Computed values

r²SCAN+rVV10//rev-vdW-DF2 gives HCO adsorbed on Mo(110) precovered with 1.7 PhEt per nm² (1.75 nm² cell, PhEt: ethylbenzene) (remark: the same calculation in rev-vdW-DF2 missed its lab check on clean surfaces; the search may have missed a lower arrangement of the layer; the clean surface's cell may differ in width) a weakening of adsorption relative to the clean surface (positive if weaker) of -0.03 eV. HISS gives the Os<sub>Si</sub> defect in beta-silicon nitride (spin state with total moment 1 μB for defect charge -3 and 2 μB for defect charge -4) (remark: one charge is never the lowest (negative U); the spin is unsure; an unsure charge correction; this method missed its lab check) a transition level (4−/3−) above E<sub>v</sub> of 5.29 eV and a transition level (4−/3−) below E<sub>c</sub> of 1.34 eV. DFT-PBEsol gives iridium (Ir) (Fm-3m) (under uniaxial compression along [100], all other stress components relaxed) a true compressive stress at 0.8% compression of 4.02 GPa, a true compressive stress at 2% compression of 10.2 GPa, a true compressive stress at 4% compression of 21.0 GPa, a true compressive stress at 6% compression of 31.3 GPa and a true compressive stress at 8% compression of 40.9 GPa. PBE0-D3(BJ)/SMD//B3LYP-D4 predicts that Si–O bond cleavage in Si(OSiH<sub>3</sub>)(OH)<sub>2</sub>-OSiH<sub>3</sub> (a cluster model of SiO<sub>2</sub>) by H<sub>2</sub>PO<sub>4</sub>⁻ in aqueous solution (3 additional explicit water molecules, 1 M etchant, associative mechanism) (remark: this method missed its lab check) has an overall free-energy barrier ΔG‡ (25 °C, largest climb from the reactants or any earlier minimum) of 53.9 kJ mol⁻¹ and a decadic logarithm of the Eyring–Polanyi rate per bond in s⁻¹ at 25 °C with etchant at 1 mol dm⁻³ of 3.3. transition-state theory on r²SCAN+rVV10 gives one Xe atom in porous OSG (SiCOH) network of composition Si<sub>27</sub>C<sub>18</sub>O<sub>45</sub>H<sub>54</sub> with three Si atoms for every two methyl groups (at one supercell's bottleneck, with a closest Xe–H contact of 2.88 Å and its centre 2.45 Å from the nearest atom of the empty host) (remark: not checked against measurements; the glass is a bond-switching model; the top is approximate, as no saddle converged; uncertain by an order of magnitude or more; a real film may be far more permeable) a log_10 of the 25 °C dilute-gas permeability through that cell, expressed in mol s⁻¹ m⁻¹ Pa⁻¹ of -12.7, a log_10 of the 200 °C dilute-gas permeability through that cell, expressed in mol s⁻¹ m⁻¹ Pa⁻¹ of -13.0 and a log_10 of the 400 °C dilute-gas permeability through that cell, expressed in mol s⁻¹ m⁻¹ Pa⁻¹ of -13.2. ωB97M-V//ωB97X-D3(BJ) predicts that gaseous ZnMe(NMe2) (name: (dimethylamido)(methyl)zinc) (remark: not checked against measurements) has an IP_vert of 7.54 eV. ωB97X-D3(BJ) gives gaseous MoO2Cl2(SMe2)⁺ (doublet, rearranged, cation of: dichloro(dimethyl sulfide)dioxomolybdenum) a shortest Mo–O distance of 1.632 Å, a shortest Mo–Cl distance of 2.214 Å and a Mo–S distance of 3.195 Å. DFT (r2SCAN) predicts that polar orthorhombic (Pca21) HfO2 with Zr on 25% of the cation sites (stress-free, one quasi-random Hf24Zr8O64 cell, lowest unconstrained path found for polarization reversal in 32 formula units) (remark: not checked against measurements) has a barrier height for polarization switching of 63.9 meV per formula unit. RPBE predicts that the V<sub>N</sub>-P<sub>N</sub> associate in osbornite (titanium nitride) (lowest-energy state along the hop path) (remark: a rival form or path lies close; not checked against measurements) has a relaxation volume ΔV<sub>rel</sub> of 12.0 Å^3. r²SCAN with semicore states predicts that an O atom (bonded to 3 In at 2.05 to 2.18 Å) in amorphous In-Zn mixed oxide with a molar In-to-Zn ratio of 5:1 (quenched structure 2, no defects) (remark: such values missed their lab check; a learned potential made the glass) has a nuclear quadrupole coupling constant C_Q of ¹⁷O of 4.22 MHz. hybrid DFT (HSE06) gives the Mo<sub>B</sub> defect in cubic boron arsenide (F-43m) a highest thermodynamically stable charge state of 1 e and a lowest stable charge state of -1 e. hybrid DFT (HSE06) predicts that the V<sub>O</sub>-Cl<sub>O</sub> associate in m-zirconia (charge -2, spin 1/2, on the O site with 4 Zr at a mean 2.21 Å and the O site with 3 Zr at a mean 2.09 Å, about C1 symmetry, nucleus: O with 4 Zr at 2.14 to 2.30 Å, 2.3 Å from the atom with the most spin) (remark: the sign means little, as η is near 1) has an eQV_zz/h at the ¹⁷O nucleus of 0.53 MHz and an asymmetry parameter η of 0.95. HSE06 on r²SCAN geometries gives a Ga atom (bonded to 4 O; 3.82 Å from the defect) at an O vacancy (charge +2; the missing O was bonded to 1 In, 1 Ga and 1 Zn; nearest metals In at 2.2 Å, Ga at 2.5 Å, Zn at 2.7 Å, Zn at 3.0 Å and Ga at 3.8 Å) in amorphous multicomponent oxide with In, Ga and Zn cations in a mole ratio of 1:3:2 (remark: such values missed their lab check; a learned potential made the glass; includes a lasting rearrangement of the glass) a C_Q(⁷¹Ga) of 23.4 MHz. scalar-relativistic LDA gives a free pair of neutral boron and sodium atoms (ΔE = E<sub>pair</sub> − ΣE_atom, lowest electronic state identified) (remark: not checked against measurements) an interaction energy at a separation of 2 Å of -0.696 eV and an interaction energy at a separation of 2.2 Å of -1.126 eV. r²SCAN+rVV10 gives (Sr, Mo)-codoped t-ZrO<sub>2</sub> (P42/nmc) with dopants on 6.25% and 6.25% of cation sites, respectively (fully relaxed Zr<sub>28</sub>Sr<sub>2</sub>Mo<sub>2</sub>O<sub>64</sub> supercell, one special quasi-random structure) an average Born effective charge of Sr of 2.60 e, an average Born effective charge of Zr of 5.46 e, an average Born effective charge of Mo of 5.86 e and an average Born effective charge of O of -2.65 e. r²SCAN+rVV10 predicts that the reaction Si-O + CH3OH → Si-OCH3 + H-O of one molecule with one Si-O bond in amorphous-phase SiO<sub>2</sub> (local geometry of one site selected for a low transition state: Si–O 1.64 Å, Si–O–Si 128°, 4 O nearest neighbours at the attacked Si, 2 Si at the leaving O) (remark: this method missed its lab check on reaction energies; a learned potential made the glass) has a Δ<sub>r</sub>E relative to the infinitely separated molecule and glass, negative if exoergic of -0.74 eV.